DFT results

| compound | symmetry | functional | remark | energy of mixing from Li2O and Li2Se in the Fm-3m structure [meV/atom] |
|---|---|---|---|---|
| Li8SeO3 | Pm-3m | PBE+D3(BJ) | doubtful: it includes the strain energy of another functional's geometry | 181.3 |